Relaxed structures from a DFT study of these cases:
- a 2-atom Co cluster on α-cristobalite SiO2(101) with 2.4 OSiMe3 and 2.4 OH per nm²
- a single Co adatom on α-cristobalite SiO2(101) with 2.4 OSiMe3 and 2.4 OH per nm²
- a 3-atom Co cluster on α-cristobalite SiO2(101) with 2.4 OSiMe3 and 2.4 OH per nm²
- a 4-atom Co cluster on α-cristobalite SiO2(101) with 2.4 OSiMe3 and 2.4 OH per nm²
- a 5-atom Co cluster on α-cristobalite SiO2(101) with 2.4 OSiMe3 and 2.4 OH per nm²
- a 6-atom Co cluster on α-cristobalite SiO2(101) with 2.4 OSiMe3 and 2.4 OH per nm²

They can include metastable forms and reference structures, such as a clean host or a free molecule. Learned potentials proposed many of the starting structures, and made any amorphous part.

A slab (C12Co4H48O64Si36, net moment 8 μB), relaxed in r2SCAN+rVV10 with the first 40 atoms held:
164
Lattice="12.8567 0 0 -2.0524 12.6918 0 0 0 30.6" pbc="T T F"
H 7.08 2.814 2
H 3.353 5.987 2
H -0.375 9.16 2
H 8.755 12.333 2
H 1.73 0.184 2.474
H 10.859 3.357 2.474
H 7.132 6.53 2.474
H 3.405 9.703 2.474
O 5.86 1.102 3.332
O 2.133 4.275 3.332
O 11.262 7.448 3.332
O 7.535 10.621 3.332
Si 6.589 2.542 3.355
Si 2.862 5.715 3.355
Si -0.866 8.888 3.355
Si 8.264 12.061 3.355
Si 2.254 0.294 3.843
O 9.266 0.518 3.774
Si 11.383 3.467 3.843
O 5.539 3.691 3.774
Si 7.656 6.64 3.843
O 1.812 6.864 3.774
Si 3.929 9.813 3.843
O 10.942 10.037 3.774
O 0 2.816 3.898
O 9.129 5.989 3.898
O 5.402 9.162 3.898
O 1.675 12.335 3.898
Si 5.232 0.017 4.345
O 2.383 1.84 4.29
Si 1.505 3.19 4.345
O 11.512 5.013 4.29
Si 10.634 6.363 4.345
O 7.785 8.186 4.29
Si 6.907 9.536 4.345
O 4.058 11.358 4.29
O 7.806 2.577 4.414
O 4.078 5.75 4.414
O 0.351 8.923 4.414
O 9.48 12.096 4.414
Si 9.108 1.725 4.833
Si 5.376 4.892 4.844
Si 1.651 8.065 4.843
Si 10.771 11.239 4.84
O 10.412 2.674 4.863
O 6.681 5.843 4.863
O 2.951 9.024 4.865
O -0.772 12.181 4.867
O 1.537 3.804 5.846
O 10.686 6.999 5.828
O 5.291 0.611 5.852
O 6.921 10.135 5.859
O 8.925 1.127 6.314
O 5.174 4.271 6.316
O 1.475 7.452 6.321
O 10.48 10.662 6.318
O 9.606 5.055 7.189
Si 4.856 0.179 7.346
O 0.538 1.85 7.261
Si 1.15 3.345 7.346
Si 10.256 6.53 7.311
O 5.891 8.221 7.306
O 2.134 11.399 7.263
Si 6.531 9.695 7.37
O -0.156 10.079 7.537
O 11.131 0.591 7.714
O 7.384 3.725 7.692
Si 9.632 1.181 7.759
Si 5.879 4.311 7.77
O 3.654 6.975 7.786
Si 2.14 7.501 7.793
Si -1.652 10.65 7.752
O 3.747 1.203 7.909
O 9.155 7.546 7.904
O 0.02 4.318 7.977
O 5.446 10.716 8.013
Si 8.866 4.068 8.239
Si 1.288 10.385 8.178
Si 12.615 0.872 8.289
O 9.703 2.687 8.344
O 2.431 3.413 8.322
O 5.963 5.816 8.332
O 11.541 6.548 8.283
O 7.819 9.749 8.345
O 6.113 0.196 8.357
Si 5.152 7.223 8.359
O 2.089 9.017 8.365
O -1.511 12.145 8.38
O 8.739 0.261 8.723
O 1.281 6.536 8.748
O 5.022 3.378 8.764
O 10.394 9.722 8.781
Si 3.664 2.512 8.862
Si -0.081 5.678 8.852
Si 9.04 8.835 8.878
Si 5.349 12.068 8.88
O 8.868 4.709 9.728
O 0.988 11.091 9.656
H 0.367 11.836 9.651
O -0.23 1.471 9.793
H 12.324 2.372 9.942
H 8.345 5.502 9.88
O 5.225 7.752 9.866
H 7.507 2.265 10.161
H 4.553 8.376 10.323
O 3.436 2.032 10.372
O -0.291 5.328 10.409
O 8.836 8.339 10.38
H -0.055 8.391 10.381
O 5.278 11.835 10.502
H 11.129 8.113 10.885
H 10.095 1.312 11.049
H 6.051 1.808 11.039
H 8.163 12.253 11.016
C 7.133 1.917 11.125
H 3.889 5.02 11.07
H 6.33 9.602 11.104
C -0.691 8.056 11.208
H 6.712 6.313 11.333
H 2.205 6.782 11.277
Co 1.904 10.54 11.309
Co 4.062 10.338 11.389
H 1.023 3.579 11.53
Si 7.912 0.309 11.626
C 9.776 0.4 11.558
H 5.317 4.123 11.568
Si -0.155 6.358 11.719
C 4.275 4.328 11.823
Si 3.326 2.722 11.888
H 7.347 2.7 11.857
Si 8.172 8.22 11.898
Co 2.931 8.49 12.034
H -0.533 8.762 12.03
H 8.235 5.731 12.063
C 7.47 6.51 12.096
C 6.862 9.521 12.054
H 1.022 1.958 12.232
C 1.646 6.549 12.207
C 1.517 2.932 12.258
H 7.312 10.485 12.293
H 10.204 0.412 12.563
H 2.108 5.68 12.67
H 4.27 4.846 12.785
H 10.661 5.484 12.776
H 6.133 9.27 12.831
H 3.844 0.525 12.918
H 1.668 7.387 12.954
H 9.968 9.52 12.995
C 4.073 1.574 13.139
C 11.709 5.567 13.072
H 6.969 6.432 13.065
H 5.157 1.672 13.193
C 9.47 8.567 13.184
H 1.368 3.357 13.254
H 12.079 4.558 13.265
H 10.235 7.796 13.255
H 4.206 12.268 13.335
C 5.28 12.48 13.31
Co 2.374 10.153 13.412
H 5.803 11.602 13.688
H 7.526 0.613 14.005
H 11.759 6.131 14.006
H 3.673 1.794 14.132
H 8.98 8.64 14.159

A slab (C12Co4H48O64Si36, net moment 8 μB), relaxed in r2SCAN+rVV10 with the first 40 atoms held:
164
Lattice="12.8567 0 0 -2.0524 12.6918 0 0 0 30.6" pbc="T T F"
H 7.08 2.814 2
H 3.353 5.987 2
H -0.375 9.16 2
H 8.755 12.333 2
H 1.73 0.184 2.474
H 10.859 3.357 2.474
H 7.132 6.53 2.474
H 3.405 9.703 2.474
O 5.86 1.102 3.332
O 2.133 4.275 3.332
O 11.262 7.448 3.332
O 7.535 10.621 3.332
Si 6.589 2.542 3.355
Si 2.862 5.715 3.355
Si -0.866 8.888 3.355
Si 8.264 12.061 3.355
Si 2.254 0.294 3.843
O 9.266 0.518 3.774
Si 11.383 3.467 3.843
O 5.539 3.691 3.774
Si 7.656 6.64 3.843
O 1.812 6.864 3.774
Si 3.929 9.813 3.843
O 10.942 10.037 3.774
O 0 2.816 3.898
O 9.129 5.989 3.898
O 5.402 9.162 3.898
O 1.675 12.335 3.898
Si 5.232 0.017 4.345
O 2.383 1.84 4.29
Si 1.505 3.19 4.345
O 11.512 5.013 4.29
Si 10.634 6.363 4.345
O 7.785 8.186 4.29
Si 6.907 9.536 4.345
O 4.058 11.358 4.29
O 7.806 2.577 4.414
O 4.078 5.75 4.414
O 0.351 8.923 4.414
O 9.48 12.096 4.414
Si 9.106 1.726 4.829
Si 5.376 4.89 4.848
Si 1.651 8.065 4.843
O 10.413 2.673 4.866
O 6.682 5.842 4.866
O 2.951 9.024 4.869
Si 10.774 11.237 4.851
O -0.771 12.184 4.868
O 5.309 0.624 5.843
O 1.556 3.805 5.843
O 10.668 7.001 5.832
O 6.904 10.148 5.853
O 8.89 1.132 6.303
O 5.168 4.274 6.324
O 1.453 7.457 6.323
O 10.537 10.657 6.341
O 0.453 1.896 7.244
O 9.499 5.11 7.188
O 2.026 11.471 7.222
Si 4.808 0.227 7.321
Si 1.094 3.379 7.331
Si 10.184 6.572 7.312
O 5.785 8.266 7.271
Si 6.446 9.735 7.355
O 11.069 0.591 7.709
Si 9.582 1.207 7.752
O 3.714 1.301 7.814
O 7.325 3.721 7.772
Si 5.833 4.343 7.796
O 3.595 6.921 7.82
Si 2.103 7.51 7.801
O -0.188 10.099 7.765
Si -1.69 10.698 7.827
O -0.029 4.406 7.874
O 9.099 7.622 7.876
O 5.37 10.787 7.957
Si 1.314 10.427 8.214
Si 12.543 0.919 8.287
O 9.693 2.727 8.302
Si 8.825 4.09 8.252
O 5.949 5.866 8.313
O 11.443 6.574 8.319
Si 5.097 7.252 8.342
O 2.143 9.053 8.319
O 6.014 0.216 8.391
O 2.332 3.438 8.366
O 7.711 9.782 8.358
O -1.568 12.209 8.398
O 8.656 0.333 8.719
Si 3.597 2.546 8.843
O 4.925 3.466 8.801
Si -0.153 5.705 8.83
O 1.179 6.622 8.771
O 10.285 9.796 8.826
Si 8.946 8.884 8.881
Si 5.285 12.109 8.885
O 8.886 4.716 9.748
O 12.518 1.565 9.773
O 5.189 7.847 9.821
O 1.378 10.996 9.766
H 12.193 2.464 9.888
H 8.306 5.456 9.954
H 1.084 11.882 10.009
O 3.384 1.947 10.318
H 7.706 2.343 10.439
O -0.353 5.233 10.357
H 4.435 8.23 10.39
O 8.7 8.365 10.376
O 5.228 11.833 10.477
H -0.142 8.291 10.579
H 11.013 7.962 10.939
H 10.105 1.032 10.969
H 6.12 1.838 11.012
Co 2.468 9.775 10.984
H 6.609 6.206 11.097
H 6.118 9.575 11.155
C 7.178 1.886 11.277
H 3.821 4.833 11.319
C -0.83 7.889 11.33
H 8.124 12 11.294
H 2.035 6.537 11.449
C 9.735 0.249 11.633
H 0.949 3.399 11.57
Si 7.868 0.197 11.653
Si -0.326 6.155 11.749
H 5.235 3.916 11.822
Si 7.978 8.134 11.849
Si 3.227 2.481 11.892
C 7.264 6.42 11.945
C 4.177 4.082 12.031
H 8.029 5.645 12.032
H 0.897 1.73 12.131
H 7.287 2.558 12.133
C 6.641 9.412 12.107
C 1.415 2.684 12.25
H -0.74 8.539 12.205
Co 4.317 9.764 12.195
Co 2.881 8.002 12.29
C 1.444 6.267 12.362
H 7.076 10.344 12.466
H 10.123 0.455 12.635
H 10.415 5.205 12.558
H 3.519 0.181 12.778
H 1.855 5.355 12.79
H 6.636 6.351 12.839
H 5.016 1.097 12.907
H 5.956 8.986 12.883
C 3.933 1.171 12.999
H 4.1 4.513 13.033
C 11.432 5.27 12.954
H 11.791 4.25 13.109
H 1.437 7.078 13.134
H 9.729 9.361 13.096
H 9.992 7.621 13.23
C 9.227 8.396 13.2
H 4.241 11.725 13.22
H 1.259 3.03 13.275
Co 2.264 9.885 13.335
C 5.208 12.259 13.3
H 5.918 11.597 13.798
H 11.393 5.766 13.927
H 7.079 0.402 13.983
H 3.704 1.389 14.045
H 8.711 8.392 14.164

A slab (C12Co4H48O64Si36, net moment 6 μB), relaxed in r2SCAN+rVV10 with the first 40 atoms held:
164
Lattice="12.8567 0 0 -2.0524 12.6918 0 0 0 30.6" pbc="T T F"
H 7.08 2.814 2
H 3.353 5.987 2
H -0.375 9.16 2
H 8.755 12.333 2
H 1.73 0.184 2.474
H 10.859 3.357 2.474
H 7.132 6.53 2.474
H 3.405 9.703 2.474
O 5.86 1.102 3.332
O 2.133 4.275 3.332
O 11.262 7.448 3.332
O 7.535 10.621 3.332
Si 6.589 2.542 3.355
Si 2.862 5.715 3.355
Si -0.866 8.888 3.355
Si 8.264 12.061 3.355
Si 2.254 0.294 3.843
O 9.266 0.518 3.774
Si 11.383 3.467 3.843
O 5.539 3.691 3.774
Si 7.656 6.64 3.843
O 1.812 6.864 3.774
Si 3.929 9.813 3.843
O 10.942 10.037 3.774
O 0 2.816 3.898
O 9.129 5.989 3.898
O 5.402 9.162 3.898
O 1.675 12.335 3.898
Si 5.232 0.017 4.345
O 2.383 1.84 4.29
Si 1.505 3.19 4.345
O 11.512 5.013 4.29
Si 10.634 6.363 4.345
O 7.785 8.186 4.29
Si 6.907 9.536 4.345
O 4.058 11.358 4.29
O 7.806 2.577 4.414
O 4.078 5.75 4.414
O 0.351 8.923 4.414
O 9.48 12.096 4.414
Si 9.101 1.725 4.83
Si 1.647 8.068 4.837
O 10.414 2.665 4.867
Si 5.376 4.89 4.852
O 6.681 5.844 4.866
O 2.957 9.014 4.865
Si 10.779 11.231 4.852
O -0.778 12.194 4.867
O 1.553 3.843 5.836
O 10.673 7.008 5.823
O 5.282 0.597 5.854
O 6.934 10.148 5.852
O 8.849 1.137 6.305
O 5.189 4.289 6.34
O 1.411 7.467 6.309
O 10.595 10.613 6.332
O 0.512 1.889 7.139
O 9.594 5.035 7.148
O 5.832 8.235 7.242
Si 1.142 3.377 7.327
Si 10.222 6.523 7.291
Si 6.501 9.702 7.347
O 2.168 11.394 7.335
Si 4.868 0.179 7.364
O 11.095 0.624 7.565
O 3.613 6.88 7.637
Si 9.59 1.181 7.729
O 7.362 3.761 7.775
Si 5.852 4.332 7.816
Si 2.128 7.503 7.751
O -0.085 10.078 7.789
Si -1.606 10.599 7.815
O 3.78 1.241 7.898
O 9.086 7.504 7.879
O 0.016 4.344 7.98
O 5.418 10.727 7.975
Si 12.572 0.892 8.113
Si 8.877 4.076 8.242
Si 5.07 7.221 8.248
O 6.161 0.252 8.339
O 9.685 2.677 8.332
O 2.389 3.386 8.343
O 11.5 6.559 8.272
O 2.236 8.997 8.348
O 7.767 9.713 8.348
O -1.578 12.165 8.315
O 5.919 5.853 8.373
Si 1.403 10.399 8.37
O 8.786 0.229 8.732
O 1.252 6.579 8.736
O 10.363 9.629 8.748
O 4.972 3.43 8.82
Si -0.106 5.715 8.843
Si 3.642 2.508 8.887
Si 8.982 8.787 8.873
Si 5.361 12.075 8.87
O -0.202 1.458 9.645
O 8.988 4.731 9.719
O 4.975 7.832 9.748
O 1.399 11.017 9.849
H 8.55 5.572 9.882
H 4.525 8.676 9.859
H 12.223 2.254 9.972
H 0.513 11.145 10.325
O 3.403 2.011 10.388
O -0.333 5.417 10.408
O 8.718 8.22 10.351
O 5.249 11.741 10.443
H -0.201 8.54 10.509
Co -1.569 12.313 10.517
H 8.275 2.123 10.707
H 6.539 1.932 10.959
H 10.999 8.055 11.017
H 6.697 5.953 11.108
H 8.117 12.458 11.2
H 2.223 6.884 11.33
C -0.805 8.114 11.323
H 6.395 9.822 11.276
C 7.522 1.746 11.402
H 1.072 3.708 11.355
Co -1.491 10.236 11.466
Si -0.161 6.398 11.745
Si 7.978 7.971 11.825
Si 5.718 12.63 11.771
C 7.382 6.205 11.923
H 0.606 2.125 12.031
Si 3.043 2.321 11.969
H 4.248 4.479 11.987
H 8.176 5.457 11.964
C 1.308 2.962 12.114
H 5.582 8.483 12.077
C 6.497 9.076 12.062
Co 9.697 11.721 12.055
C 1.633 6.581 12.199
C 7.554 12.378 12.164
H 7.598 2.345 12.314
H -0.675 8.733 12.26
H 0.996 12.536 12.29
H 5.295 3.186 12.562
C 4.274 3.571 12.596
H 2.063 5.661 12.596
H 7.708 11.392 12.636
Co -0.852 12.068 12.629
H 10.653 5.473 12.767
H 3.617 12.019 12.847
H 9.916 0.483 12.851
H 6.807 6.113 12.85
C 3.132 0.728 12.968
H 1.743 7.36 12.959
H 6.577 9.592 13.021
H 1.167 3.417 13.099
C 11.694 5.584 13.079
H 9.609 9.306 13.143
H 10.014 7.585 13.225
C 9.185 8.29 13.201
C 4.657 12.052 13.177
H 12.084 4.583 13.275
H 4.049 0.595 13.544
H 4.925 11.046 13.503
H 4.057 3.856 13.629
H 2.313 0.738 13.715
H 6.778 0.028 14.039
H 11.715 6.146 14.014
H 8.655 8.204 14.156

A slab (C12Co4H48O64Si36, net moment 8 μB), relaxed in r2SCAN+rVV10 with the first 40 atoms held:
164
Lattice="12.8567 0 0 -2.0524 12.6918 0 0 0 30.6" pbc="T T F"
H 7.08 2.814 2
H 3.353 5.987 2
H -0.375 9.16 2
H 8.755 12.333 2
H 1.73 0.184 2.474
H 10.859 3.357 2.474
H 7.132 6.53 2.474
H 3.405 9.703 2.474
O 5.86 1.102 3.332
O 2.133 4.275 3.332
O 11.262 7.448 3.332
O 7.535 10.621 3.332
Si 6.589 2.542 3.355
Si 2.862 5.715 3.355
Si -0.866 8.888 3.355
Si 8.264 12.061 3.355
Si 2.254 0.294 3.843
O 9.266 0.518 3.774
Si 11.383 3.467 3.843
O 5.539 3.691 3.774
Si 7.656 6.64 3.843
O 1.812 6.864 3.774
Si 3.929 9.813 3.843
O 10.942 10.037 3.774
O 0 2.816 3.898
O 9.129 5.989 3.898
O 5.402 9.162 3.898
O 1.675 12.335 3.898
Si 5.232 0.017 4.345
O 2.383 1.84 4.29
Si 1.505 3.19 4.345
O 11.512 5.013 4.29
Si 10.634 6.363 4.345
O 7.785 8.186 4.29
Si 6.907 9.536 4.345
O 4.058 11.358 4.29
O 7.806 2.577 4.414
O 4.078 5.75 4.414
O 0.351 8.923 4.414
O 9.48 12.096 4.414
Si 9.107 1.726 4.832
Si 5.375 4.889 4.846
Si 1.65 8.063 4.841
Si 10.771 11.236 4.845
O 10.413 2.674 4.865
O 6.681 5.842 4.866
O 2.951 9.023 4.868
O -0.771 12.18 4.869
O 5.323 0.624 5.848
O 1.538 3.808 5.845
O 10.692 6.994 5.83
O 6.903 10.141 5.862
O 8.913 1.134 6.311
O 5.167 4.253 6.312
O 1.46 7.443 6.316
O 10.49 10.652 6.323
O 0.477 1.876 7.239
O 9.557 5.072 7.187
O 2.06 11.441 7.177
Si 4.833 0.196 7.323
Si 1.113 3.361 7.34
Si 10.228 6.54 7.308
O 5.839 8.24 7.291
Si 6.493 9.709 7.375
O -0.181 10.074 7.611
O 11.089 0.587 7.741
O 7.357 3.7 7.722
Si 9.598 1.196 7.766
Si 5.859 4.308 7.772
O 3.63 6.933 7.78
Si 2.128 7.492 7.786
Si -1.676 10.669 7.779
O 3.733 1.243 7.857
O -0.004 4.361 7.949
O 9.129 7.577 7.864
O 5.422 10.732 8.041
Si 1.292 10.41 8.138
Si 8.841 4.078 8.249
Si 12.583 0.891 8.286
O 9.693 2.706 8.343
O 2.378 3.415 8.341
O 5.973 5.827 8.291
O 11.489 6.558 8.312
Si 5.131 7.215 8.34
O 2.123 9.039 8.303
O 6.031 0.156 8.405
O 7.775 9.75 8.36
O -1.539 12.172 8.365
O 8.667 0.304 8.714
Si 3.628 2.521 8.849
O 4.972 3.415 8.78
O 1.234 6.582 8.76
O 10.349 9.749 8.801
Si -0.114 5.697 8.858
Si 9.009 8.84 8.869
Si 5.307 12.078 8.923
O 8.852 4.728 9.736
O 1.249 10.96 9.69
O -0.241 1.512 9.781
O 5.201 7.732 9.848
H 12.281 2.402 9.927
H 8.354 5.539 9.883
H 1.066 11.873 9.94
H 7.405 2.287 10.097
O 3.407 1.972 10.34
H 4.463 8.288 10.311
O -0.312 5.309 10.408
O 8.804 8.293 10.358
H -0.026 8.372 10.507
O 5.293 11.895 10.553
Co 2.538 9.683 10.672
H 10.094 1.441 10.89
H 11.133 8.095 10.927
H 6.303 9.551 10.875
H 8.219 12.388 10.915
H 6.046 1.867 11.125
C 7.13 1.984 11.108
H 3.862 4.889 11.25
H 6.605 6.342 11.316
C -0.702 8.014 11.292
C 9.826 0.54 11.445
H 2.172 6.503 11.436
H 0.984 3.501 11.548
Si 7.968 0.405 11.607
Co 4.425 10.169 11.585
H 7.403 2.803 11.778
H 5.269 3.98 11.782
Si -0.221 6.286 11.764
Si 3.252 2.56 11.896
Si 8.075 8.25 11.85
C 6.79 9.594 11.859
C 4.211 4.158 11.984
H 7.264 10.567 11.988
H 0.912 1.842 12.145
H 8.09 5.779 12.13
C 7.333 6.566 12.098
Co 2.983 8.166 12.128
H -0.574 8.691 12.141
C 1.441 2.792 12.242
H 10.297 0.603 12.429
C 1.557 6.383 12.354
H 10.511 5.435 12.667
H 6.05 9.419 12.665
H 3.66 0.27 12.768
H 1.919 5.52 12.91
H 4.136 4.62 12.973
C 11.542 5.479 13.027
H 1.615 7.285 13.03
H 9.848 9.572 12.961
C 3.947 1.287 13.054
H 5.035 1.318 13.093
H 6.796 6.54 13.051
H 11.872 4.455 13.211
C 9.331 8.632 13.166
Co 2.988 10.012 13.246
H 1.288 3.162 13.26
H 10.083 7.851 13.273
C 5.499 12.654 13.36
H 4.447 12.4 13.51
H 6.09 11.819 13.738
H 7.788 0.836 13.979
H 11.551 6.012 13.98
H 3.579 1.454 14.07
H 8.82 8.735 14.127

A slab (C12Co4H48O64Si36, net moment 8 μB), relaxed in r2SCAN+rVV10 with the first 40 atoms held:
164
Lattice="12.8567 0 0 -2.0524 12.6918 0 0 0 30.6" pbc="T T F"
H 7.08 2.814 2
H 3.353 5.987 2
H -0.375 9.16 2
H 8.755 12.333 2
H 1.73 0.184 2.474
H 10.859 3.357 2.474
H 7.132 6.53 2.474
H 3.405 9.703 2.474
O 5.86 1.102 3.332
O 2.133 4.275 3.332
O 11.262 7.448 3.332
O 7.535 10.621 3.332
Si 6.589 2.542 3.355
Si 2.862 5.715 3.355
Si -0.866 8.888 3.355
Si 8.264 12.061 3.355
Si 2.254 0.294 3.843
O 9.266 0.518 3.774
Si 11.383 3.467 3.843
O 5.539 3.691 3.774
Si 7.656 6.64 3.843
O 1.812 6.864 3.774
Si 3.929 9.813 3.843
O 10.942 10.037 3.774
O 0 2.816 3.898
O 9.129 5.989 3.898
O 5.402 9.162 3.898
O 1.675 12.335 3.898
Si 5.232 0.017 4.345
O 2.383 1.84 4.29
Si 1.505 3.19 4.345
O 11.512 5.013 4.29
Si 10.634 6.363 4.345
O 7.785 8.186 4.29
Si 6.907 9.536 4.345
O 4.058 11.358 4.29
O 7.806 2.577 4.414
O 4.078 5.75 4.414
O 0.351 8.923 4.414
O 9.48 12.096 4.414
Si 9.106 1.727 4.827
Si 5.375 4.89 4.849
Si 1.65 8.064 4.843
O 10.412 2.674 4.866
O 6.681 5.843 4.865
O 2.95 9.024 4.868
Si 10.775 11.236 4.854
O -0.771 12.184 4.867
O 5.304 0.612 5.845
O 1.559 3.811 5.838
O 10.661 7.007 5.829
O 6.904 10.15 5.852
O 8.883 1.134 6.299
O 5.168 4.281 6.329
O 1.451 7.454 6.32
O 10.556 10.666 6.351
O 0.4 1.94 7.247
O 9.419 5.164 7.183
Si 4.766 0.284 7.325
Si 1.054 3.418 7.318
Si 10.136 6.611 7.303
O 5.699 8.33 7.278
O 1.946 11.545 7.288
Si 6.401 9.781 7.35
O 11.036 0.606 7.741
O 3.704 1.418 7.744
Si 9.559 1.245 7.753
O 7.287 3.736 7.831
Si 5.807 4.385 7.812
O -0.07 4.472 7.802
Si 2.074 7.53 7.809
O 9.067 7.693 7.836
O 3.558 6.92 7.864
O -0.216 10.117 7.864
Si -1.714 10.732 7.857
O 5.343 10.878 7.903
Si 12.513 0.957 8.299
O 9.689 2.776 8.263
Si 8.798 4.125 8.26
O 5.944 5.921 8.284
O 11.374 6.601 8.337
O 2.145 9.085 8.284
Si 1.299 10.451 8.27
O 5.959 0.276 8.411
O 2.265 3.489 8.385
Si 5.063 7.287 8.353
O 7.642 9.809 8.386
O -1.589 12.252 8.402
O 8.604 0.417 8.733
Si 3.552 2.61 8.827
O 4.86 3.561 8.83
Si -0.204 5.734 8.805
O 1.113 6.674 8.774
O 10.22 9.857 8.844
Si 8.897 8.921 8.879
Si 5.244 12.171 8.869
O 12.491 1.612 9.781
O 8.906 4.737 9.758
O 5.172 7.857 9.842
O 1.421 10.954 9.844
H 12.202 2.524 9.889
H 8.319 5.462 9.995
H 1.204 11.857 10.11
O 3.342 1.94 10.269
O -0.391 5.193 10.311
H 4.414 8.267 10.387
O 8.66 8.361 10.363
O 5.195 11.855 10.452
H 7.927 2.365 10.575
H -0.127 8.25 10.658
H 10.207 0.859 11.02
H 6.584 6.16 11.025
H 11.02 7.914 10.986
Co 2.547 9.655 10.995
H 6.298 1.913 11.072
H 8.077 11.8 11.124
H 6.119 9.624 11.186
C 7.35 1.882 11.364
H 2.052 6.288 11.397
C -0.827 7.82 11.383
C 9.785 0.033 11.595
H 3.928 4.62 11.616
Si 7.918 0.13 11.653
H 0.978 3.3 11.678
Si -0.334 6.066 11.734
Si 7.933 8.094 11.827
Si 3.21 2.264 11.896
C 7.206 6.381 11.895
H 7.962 5.604 12.026
H 0.844 1.603 12.119
H 5.282 3.619 12.117
C 6.609 9.379 12.139
Co 2.787 7.899 12.23
C 1.414 2.516 12.3
H 7.468 2.485 12.269
C 4.215 3.79 12.269
C 1.447 6.119 12.315
H -0.745 8.428 12.288
Co 4.327 9.806 12.256
H 4.832 0.452 12.37
H 10.408 5.113 12.549
H 10.216 0.075 12.599
H 7.056 10.268 12.581
H 1.133 12.585 12.624
C 3.855 0.749 12.756
H 1.816 5.223 12.812
H 6.542 6.326 12.764
C 11.431 5.163 12.932
H 5.903 8.903 12.866
H 11.784 4.137 13.066
H 1.501 6.97 13.069
H 9.697 9.263 13.114
H 9.935 7.516 13.198
C 9.182 8.303 13.187
H 4.34 11.485 13.211
H 1.285 2.798 13.349
H 4.073 4.118 13.302
C 5.213 12.188 13.286
Co 2.647 9.513 13.671
H 3.959 0.902 13.833
H 6.855 0.321 13.875
H 11.412 5.643 13.912
H 5.973 11.703 13.899
H 8.661 8.277 14.149
